Simulation summary

RPBE ΔSCF on r²SCAN+rVV10 geometries run on bare Cu(111) slab, surface Cu atom (bonded to 9 Cu, and to Mo of the adsorbate; 0.2 Å below the adsorbate-free surface's top heavy atom) beside the adsorbed product of the step MoCl4* → MoCl3* + Cl* (earlier: MoCl5 dissociates at its bond to Cl), adsorption density 1.14 nm⁻² (remark: its lab check passed, but had no case like this; the product may have lower forms) finished: core-level Cu 2p3/2 binding energy (from the Fermi level, calibrated to one measured line) = 933.01 eV, core-level Cu 2p3/2 binding-energy shift (relative to the substrate's own line) = 0.20 eV